compound; case; functional; remark; result
the reaction N(CH3)2* + O* → CH3NCH2* + OH* on Ru(0001); -; r2SCAN+rVV10//rev-vdW-DF2; the same calculation in rev-vdW-DF2 missed its lab check; barrier height from the separately adsorbed reactants 1.44 eV
fluorine-terminated m-ZrO2(-111) with a F surface density of 18.0 nm⁻²; reaction Zr* + 4 F* + 2 CO(g) → Zr vacancy + ZrF4(CO)2(g) at a top Zr atom (originally bonded to already come out onto the surface, 6.4 Å from its site, and has 6 F), in a rebuilt form of the surface, 1.33 nm² cell; rev-vdW-DF2//r2SCAN+rVV10; "not checked against measurements; the surface has many rebuilt forms, and lower ones may exist; the surface is metastable, as it has a lower form"; overall energy of reaction per atom etched 1.53 eV
amorphous TiO2 surface with an OH density of 4.1 nm⁻²; "reaction O-[C4H12NSi]* + MoO2Cl2 → O-MoOCl2(O[C4H12NSi])* at a full inhibitor layer of bis(dimethylamino)dimethylsilane (bound by SiMe2(NMe2)2 + H* → SiC4H12N* + C2H7N; 2.0 per nm²), less one molecule per cell,, 1.46 nm² cell, gas at 10 Pa"; transition-state theory on r2SCAN+rVV10; "not checked against measurements; one patch of a glass that a learned potential made; the product can fall back, so it assumes a further step that takes 1 s; with estimated vibrations"; "log10 of the site-normalised net rate (s⁻¹) at 250 °C, parallel reactions not considered -2.9; log10 of the site-normalised net rate (s⁻¹) at 400 °C, parallel reactions not considered -5.5; log10 of the site-normalised net rate (s⁻¹) at 550 °C, parallel reactions not considered -7.2"
gas-phase proton-transfer reaction Zn(CH3)2 + HCl → Zn(CH3)Cl + CH4; -; transition-state theory with Eckart tunneling on ωB97M-V//ωB97X-D3(BJ); this method missed its lab check on rates; "log10 of the high-pressure-limit rate constant (cm³ molecule⁻¹ s⁻¹) at 100 °C -17.3; log10 of the high-pressure-limit rate constant (cm³ molecule⁻¹ s⁻¹) at 200 °C -16.3; log10 of the high-pressure-limit rate constant (cm³ molecule⁻¹ s⁻¹) at 300 °C -15.5; log10 of the high-pressure-limit rate constant (cm³ molecule⁻¹ s⁻¹) at 400 °C -15.0"
H2PO4⁻-assisted reaction Si(OSiH3)F2-OSiH3 + H2O (aq, Si-O cleavage, SiO2 cluster model); 3 further explicit waters, etchant at 1 mol/L, associative path; ωB97M-V/SMD//B3LYP-D4; this method missed its lab check; "Gibbs energy of activation at 25 °C taken as the largest increase from the reactants or any preceding minimum 40.9 kJ/mol; log10 of the per-bond transition state theory rate in s⁻¹ at 25 °C in 1 M etchant 5.6; base-10 logarithm of the second-order rate constant per bond in L/(mol·s) from the Eyring equation at 25 °C and infinite dilution 5.6"
(010) surface of NiSi (indexed in Pnma with b as the shortest axis), initially clean, following adsorption of 10.6 hydrogen atoms per nm²; reaction 1/2 H2(g) → H(surface), 1.13 nm² cell; RPBE//r2SCAN+rVV10; "not checked against measurements; a rebuilt layer, which a real surface needn't reach; the starting surface has a lower form"; "mean reaction energy between zero coverage and this coverage -0.19 eV; mean ΔE_rxn from 7.1 nm⁻² up to this coverage -0.03 eV"
unsupported (011) nanosheet comprising 3 cationic layers of orthorhombic Pca21-ZrO2; polar axis c, bare, faces named by its polarization as cut; r2SCAN on r2SCAN+rVV10 geometries; not checked against measurements; parent bulk phase energy with the monoclinic (P21/c) bulk set to zero 50.0 meV per cation
Cl on O's site in amorphous In-Ga-Zn oxide (In:Ga:Zn = 3:2:1); at an O site originally bonded to Ga at 1.89 Å, Zn at 1.94 Å, In at 2.18 Å, In at 2.49 Å; HSE06 (relaxed in HSE06); "a learned potential made the glass; not checked against measurements; one site in one model"; "O vacancy filling energy relative to ½Cl2 (q = 0 empty, q = +1 filled, EF at the CBM, negative if exothermic) -1.85 eV; O vacancy filling energy relative to ½Cl2 (q = +2 empty, q = +1 filled, EF at the CBM, negative if exothermic) -2.00 eV"
amorphous SiO2 surface with an OH density of 4.1 nm⁻²; etch step (*O)3Si(OH) + HF(g) + NH3(g) → (*O)2SiF(OH) + *OH + NH3(g) (HF breaking the Si-O back bond, with NH3 as the proton's relay), at a site where one Si atom starts bonded to O at 1.60, O at 1.63, O at 1.64, O at 1.64 Å, 1.45 nm² cell; r2SCAN+rVV10; "one patch of a glass that a learned potential made; one site of one small amorphous model; the surface is metastable, as it has a lower form"; "d(Si–F) of the new bond in the product 1.58 Å; d(O–H) of the new bond in the product 0.96 Å"
elementary step CH3CH(CH)NC(CH3)O* + O* → CH3CH(C)NC(CH3)O* + OH* on Co(0001); -; rev-vdW-DF2; this method missed its lab check; barrier height from the separately adsorbed reactants 1.22 eV
amorphous oxide with a metal composition of In:Ga:Zn = 10:1:1; Zn atom (bonded to 4 O at 1.89 to 1.98 Å), defect-free, quenched sample 3; HSE06 on r2SCAN geometries; "such values missed their lab check; a learned potential made the glass"; ⁶⁷Zn C_Q -16.5 MHz
amorphous InGaZnO4 (cooled at 3 K/ps); "In atom (with a share of the trapped electrons; neighbours O at 2.09, 2.31, 2.35 and 2.45 Å; nearest metal Ga at 2.82 Å; 1.87 Å from the defect) at an O vacancy (charge 0; the missing O was bonded to 1 In and 2 Ga; nearest metals Ga at 1.7 Å, In at 1.9 Å, Ga at 2.4 Å, In at 3.3 Å and Ga at 3.4 Å)"; r2SCAN; "such values missed their lab check, which had only other elements; a learned potential made the glass"; "indium-115 quadrupolar coupling C_Q -323 MHz; EFG tensor asymmetry 0.59"